Calculated properties

| Formula | Case | Method | Remark | Result |
|---|---|---|---|---|
| Cl-covered RuAl(110) (6.0 Cl/nm² on the terrace) | etch step *RuCl + *Cl → RuCl2(g) (the Ru is an adatom, and takes Cl from the terrace), 1.00 nm^2 surface supercell | r²SCAN+rVV10 | not checked against measurements; its electronic state is in doubt; r2SCAN+rVV10's magnetism here may be an artefact; the open-shell product is less sure | energy of reaction with the products at infinite separation 4.33 eV; desorption energy of the volatile product 4.13 eV; ΔE_des of the volatile product from its most stable adsorbed configuration located 4.35 eV |
| the reaction N2H4* → 2 NH2* on Ru(10-15) precovered with 1.2 chd per nm² | 1.69 nm² cell, chd: 1,3-cyclohexadiene | RPBE//rev-vdW-DF2 | not checked against measurements | ΔE of reaction with adsorbates at infinite separation -2.45 eV |
| bare β-Si3N4(0001) | reaction SiCl3* → SiCl2* + Cl* (further dissociation; following Si2Cl6 → SiCl3* + SiCl3*; the grafted Si is bonded to one N of the surface; SiCl3 = trichlorosilyl), periodic surface cell, 1.50 nm² | RPBE//r²SCAN+rVV10 | not checked against measurements; the starting surface has a lower form | ΔE to the best-site product found -0.73 eV |
| surface step CHOH* → CH* + OH* on aluminum/copper-terminated η2-CuAl(001), cell axes b < c < a | - | r²SCAN+rVV10//rev-vdW-DF2 | not checked against measurements | ΔE of reaction with adsorbates at infinite separation -1.64 eV |
| amorphous Si2N2O with surface concentrations [NH2] = 1.7 nm⁻², [OH] = 3.4 nm⁻² and [NH] = 3.4 nm⁻² | etch step (*O)SiF3 + HF(g) → *OH + SiF4(g) (HF breaking the last Si-O back bond, with a neighbouring group of the surface as the proton's relay; once the site has reacted with 2 HF; the site also has a dative bond to *NH2), at the Si whose 1.77 Å bond ruptures, initially bound to F at 1.64, 1.64 and 1.67 Å, N at 1.74 Å and O at 1.77 Å, lateral cell area 1.18 nm² | rev-vdW-DF2//r²SCAN+rVV10 | not checked against measurements; its edge-sharing tetrahedra may be unusually reactive; one patch of a glass that a learned potential made; one site of one small amorphous model; other bonds change too; the reference surface relaxed to a lower form; the surface is metastable, as it has a lower form | reaction energy from separated reactants to separated products -0.26 eV; relative energy of the adsorbed product state (separated reactants = 0) -0.47 eV |
| the reaction CHC* → CH* + C* on Al-terminated NiAl(100) | - | rev-vdW-DF2 | not checked against measurements | ΔE of reaction with adsorbates at infinite separation -0.74 eV |
| reaction Me-amd* → CH3NC(CH3)NCH2* + H* on Ni/Si-terminated NiSi(010) (axes b < a < c) | Me-amd: N,N'-dimethylacetamidinate | optB88-vdW//rev-vdW-DF2 | not checked against measurements | ΔE of reaction with adsorbates at infinite separation -0.34 eV |
| uncovered Ta(110) surface | reaction SiH2Cl* → SiH2* + Cl* (further dissociation; following SiH2Cl2 → SiH2Cl* + Cl*; the grafted Si is bonded to three Ta of the surface), periodic surface cell, 1.23 nm² | RPBE//r²SCAN+rVV10 | not checked against measurements; its electronic state is in doubt | reaction energy -0.92 eV |
| splitting of C2H5* into CH3* and CH2* on the Ni2Al3(10-11) surface with aluminum as the outermost layer | - | rev-vdW-DF2 | not checked against measurements | ΔE of reaction with adsorbates at infinite separation -0.41 eV |
| dissociation of adsorbed SiCl3CH3 into adsorbed SiCl2CH3 and Cl on Si/Ti-terminated C54 TiSi2(131) (a < b < c setting) | - | optB88-vdW//rev-vdW-DF2 | not checked against measurements | ΔE of reaction with adsorbates at infinite separation -2.12 eV |
| reaction RhCp(CO)2* + O* → Rh(CO)2* + cyclo[CH(O)CHCHCHCH]* on Rh(100) | - | r²SCAN+rVV10//rev-vdW-DF2 | this method puts whole depositions too far uphill; an adsorbate's ring lies on the surface, and has nearly left its metal | ΔE of reaction with adsorbates at infinite separation 0.02 eV |
| clean Si(001)-2×1 | reaction C (second layer) + Si (top layer) → C (top layer) + Si (second layer) (direct exchange between the top two layers; the two bonded atoms swap places directly, with no adatom or vacancy to help), 2.36 nm² cell | rev-vdW-DF2//r²SCAN+rVV10 | not checked against measurements; a bare dimer is flat rather than buckled in some state; the reference surface relaxed to a lower form | reaction energy -0.34 eV; ΔE to the best-site product found -0.44 eV |
| elementary step H2* → 2 H* on the Co/Si-terminated (100) surface of CoSi bearing 17.9 preadsorbed H per nm² | cell cross-section 1.17 nm^2 | rev-vdW-DF2 | not checked against measurements | ΔE of reaction with adsorbates at infinite separation 0.03 eV |
| reaction HCOOH* → CHOH* + O* on Ir(211) precovered with 1.6 hfac per nm² | 1.82 nm² cell, hfac: hexafluoroacetylacetonate | rev-vdW-DF2 | not checked against measurements | ΔE of reaction with adsorbates at infinite separation -0.11 eV |
| decomposition of surface-bound Pt(CH3)2(CO)2 to surface-bound Pt(CH2)(CH3)(CO)2 and hydrogen adatom on Pt(111) | - | rev-vdW-DF2 | this method puts whole depositions too far uphill; a bond is so stretched that an adsorbate may be little more than its pieces; a ligand is bound by another atom than usual | ΔE of reaction with adsorbates at infinite separation -0.31 eV |
| reaction Si3H8* + Cl* → SiH3SiH2SiH2* + HCl* on Si-terminated PtSi(011) (axes b < a < c) precovered with 6.3 Cl per nm² | cell cross-section 1.58 nm^2 | RPBE//rev-vdW-DF2 | not checked against measurements; the layer rearranges into a higher form than its reference, and a lower one may exist | ΔE of reaction with adsorbates at infinite separation 0.52 eV |